Computed values

1. Cd2Pb4I11Br in Pm: r2SCAN+rVV10 min. optical phonon freq. at Γ (imag. as negative) 12.47 cm^-1
2. Y4Al5Zn in Amm2: r2SCAN+SOC DOS near E_F (about ±0.2 eV) 0.719 states/eV per atom
3. Ge6S3Se2Te in Cm: r2SCAN (remark: doubtful: it includes the strain energy of another functional's geometry) formation energy per atom -0.12 eV atom⁻¹
4. Ga4Al3P2As5 in Imm2: PBEsol CBM effective mass 0.13 mₑ